Simulation summary

Calculations on Se substituting for S in sulvanite-type Cu3TaS4 (P-43m) (1 in 16) with revTPSS (remark: doubtful: it includes the strain energy of another functional's geometry) yield a substitution energy of 0.2 eV.
Calculations on Te3Se (Im-3m) with DFT-PBEsol yield an energy of formation of 0.1 eV/atom.
Calculations on the (110) surface of Heusler LiAg2Sn (Fm-3m) (4.6 Å film) with DFT-PBEsol yield a work function of 4.0 eV.
Calculations on O on the N site (O_N) (site 2 of 2) in orthorhombic NbZr2CN2 (Imm2) (1 in 10) with DFT-r2SCAN yield a lattice constant a of 3.232 Å, a lattice constant b of 4.575 Å, a lattice constant c of 9.679 Å, a mean distance from the doped site to its 6 nearest neighbours of 2.368 Å and a change in volume per atom of 0.198 %.
Calculations on a neutral Mo antisite on the W site (Mo_W) in tetragonal MoWO6 (P4mm) (32-atom cell, from the pure elements) with DFT (LDA) (remark: doubtful: it includes the strain energy of another functional's geometry) yield a defect formation energy of 1.0 eV.
With DFT-PBE, we obtain for AuCu3-type Tl3La a density of states within about 0.2 eV of the Fermi level of 0.485 states/eV per atom.
Calculations on orthorhombic Ga2AlN3 (Cmc21) with DFT (LDA) yield a volume of 11 Å³/atom.
Calculations on a neutral Sn-on-In antisite in Ag5InSnSb (Pmm2) (32-atom cell, from the pure elements) with DFT-PBEsol yield a defect formation energy of 0.2 eV.
With PBE0@PBE, we obtain for triclinic KCsAs2F12 (P-1) a calculated widest gap near the Fermi level of 8.657 eV and a calculated gap between filled and empty levels of 8.657 eV.
Calculations on the (110) surface of TiVSi4 (F222) (8.1 Å film) with DFT-r2SCAN yield a work function of 4.1 eV.
Calculations on orthorhombic Mo2W3Ta2 (Fmm2) with PET-OMat-S (machine-learned potential) yield a bulk modulus of 250 GPa.
Calculations on an atomically thin sheet of Zr2S2TeSe with DFT-PBE yield an ionization energy of 5.3 eV.
As measured, YNbO4 (β-fergusonite, C2/c) has a density of 5.57 g/cm³ (calculated from cell). With DFT-PBE, we obtain for monoclinic yttrium niobate (YNbO4) (P21) a lattice constant a of 5.249 Å, a lattice constant b of 5.223 Å, a lattice constant c of 5.430 Å, a density of 5.542 g/cm³, a mean distance to the nearest neighbour of 2.017 Å and a β of the conventional cell of 98.36 °.
Experiment gives Si0.5Ge0.5 (alloy, amorphous) an optical gap of 1.43 eV (film, hydrogenated a-Si,Ge:H, about 50 at.% Ge, magnetron sputtered, Tauc plot). Calculations on orthorhombic SiGe (Imm2) with HSE06@PBE yield a calculated band gap of 1.0 eV.
Calculations on orthorhombic Zn5S2Se2Te (Imm2) with r2SCAN+D3(BJ) yield a calculated band gap of 1.7 eV.
With DFT-PBEsol, we obtain for a neutral missing Se atom (v_Se) (4-fold site) in lacunar spinel Ta4GaSe8 (26-atom cell) (remark: doubtful) a density of states within about 0.4 eV of the Fermi level of 0.362 states/eV per atom.